Mg2Rh3Ge2 [R-3m], neutral Ge vacancy, 28-atom cell, from the pure elements by r2SCAN -> defect formation enthalpy ΔHf 2.84 eV
trigonal HfSn₂Pt₂S₁₀ [P3m1, no. 156], neutral V_S center (site 10 of 10), pure-element reservoirs, 45-atom supercell by rVV10 -> defect formation enthalpy ΔHf 4.03 eV
TiPtS2Se2 [Pm], neutral Se-on-Pt antisite, 24-atom cell, from the pure elements by LDA (remark: doubtful: it includes the strain energy of another functional's geometry) -> defect formation enthalpy ΔHf 1.70 eV
rhombohedral MgCd₅S₂Se₄ [R3, no. 146], neutral V_S center (next to 4 Cd), pure-element reservoirs, 24-atom supercell by HSE06 (remark: doubtful: it includes the strain energy of another functional's geometry) -> defect formation enthalpy ΔHf 3.17 eV
ScPS₄, neutral V_S center (site 2 of 4) in a sheet, pure-element reservoirs, 36-atom supercell by r2SCAN+D3(BJ)-ATM -> defect formation enthalpy ΔHf 1.48 eV
trigonal Y₃Cu₂In₃ [P31m, no. 157], neutral V_In center, pure-element reservoirs, 24-atom supercell by HSE06 (remark: doubtful: it includes the strain energy of another functional's geometry) -> defect formation enthalpy ΔHf 1.96 eV
triclinic Ni₂Cu₁₃ [P-1, no. 2], neutral Cu_Ni center, 30-atom supercell, Cu-rich conditions by PBEsol -> defect formation enthalpy ΔHf -0.01 eV
Zr5NbCN5 [P4/mmm], neutral N vacancy (next to 1 Nb and 5 Zr), 48-atom cell, from the pure elements by PBEsol -> defect formation enthalpy ΔHf 3.17 eV
orthorhombic ordered Hg₀.₅Zn₀.₅Se [Pmn2₁, no. 31], neutral V_Se center (next to 3 Hg and 1 Zn), pure-element reservoirs, 32-atom supercell by LDA (remark: doubtful: it includes the strain energy of another functional's geometry) -> defect formation enthalpy ΔHf 1.94 eV
orthorhombic Sc₅Sb₄Bi [Immm, no. 71], neutral V_Sc center (site 2 of 3), pure-element reservoirs, 30-atom supercell by LDA (remark: doubtful: it includes the strain energy of another functional's geometry) -> defect formation enthalpy ΔHf 4.04 eV
Li2SrAsH [Cmcm], neutral Li interstitial, 40-atom cell, from the pure elements by PBEsol -> defect formation enthalpy ΔHf 1.63 eV
orthorhombic YScN₂ [Pmmm, no. 47], neutral V_Sc center (site 2 of 2), pure-element reservoirs, 24-atom supercell by LDA (remark: doubtful: it includes the strain energy of another functional's geometry) -> defect formation enthalpy ΔHf 10.37 eV
orthorhombic AgBi₃O₄Br₂ [Amm2, no. 38], neutral V_O center, pure-element reservoirs, 30-atom supercell by MACE-MPA-0 (machine-learned potential) -> defect formation enthalpy ΔHf 2.84 eV
monoclinic Sr₆ZnIn [C2/m, no. 12], neutral V_Sr center (12-fold site), pure-element reservoirs, 32-atom supercell by PBEsol -> defect formation enthalpy ΔHf 0.99 eV
hexagonal Ti₂In [P6₃/mmc, no. 194], neutral Cᵢ center, pure-element reservoirs, 36-atom supercell by PBEsol (remark: doubtful: the cell, or its vacuum, may be too small for this result) -> defect formation enthalpy ΔHf -0.72 eV
tetragonal CaPdPtGe₂ [I-4m2, no. 119], neutral V_Ca center, pure-element reservoirs, 25-atom supercell by SevenNet-l3i5 (machine-learned potential) -> defect formation enthalpy ΔHf 2.71 eV